Calculated properties

crystal, system, functional, remark, energy relative to the wurtzite phase [meV per formula unit]
"layered hexagonal phase of GaN containing zinc at 16.7% and tantalum at 8.33% of the cation sites, constrained to stay flat", "relaxed lattice parameters and positions (zero stress), one Ga36Zn8Ta4N48 SQS, no configurational averaging", r2SCAN, not checked against measurements, 380.3
zinc blende GaN with Sc on 41.7% of the cation sites, "stress-free, one quasi-random Ga28Sc20N48 cell", r2SCAN, not checked against measurements, 94.9
"zinc and tungsten co-doped zinc blende AlN, 25 at.% Zn and 8.33 at.% W on the cation sublattice", "relaxed lattice parameters and positions (zero stress), one Al32Zn12W4N48 SQS, no configurational averaging", LDA, not checked against measurements, -36.3
zinc blende Al0.75Sc0.25N with Gd on 8.33% of the cation sites, "stress-free, one quasi-random Al32Sc12Gd4N48 cell", PBEsol, not checked against measurements, 107.7